Calculated properties

Co2FeAl (space group Fm-3m), Ir substituting for Co, 1 in 16 by r2SCAN → a 5.688 Å, ⟨d⟩ from the doped site to its 8 NNs 2.517 Å, ΔV/V (per-atom volumes) 1.576 %
PtSTe (space group Pm, No. 6), substitutional Cl impurity at the S site (site 3 of 4), 1 out of 16 by r2SCAN+D3(BJ) → a 6.542 Å, b-axis lattice constant 3.784 Å, unit cell dimension c 10.73 Å, ⟨d⟩ from the doped site to its 3 NNs 2.615 Å, ΔV/V (per-atom volumes) 0.917 %